DFT results

r2SCAN gives the (110) surface of MoPd8 (space group I4/mmm) (11.6 Å slab) a mean distance to the nearest neighbour of 2.686 Å, a distance between the film's outermost nuclei of 9.668 Å and a shortest distance between two atoms of 2.655 Å. MACE-MPA-0 (machine-learned potential) gives a neutral vacancy on the titanium sublattice (4-fold site) in TiVCSi (space group Pmm2) (pure-element reservoirs, 32-atom supercell) a formation energy of 3.4 eV.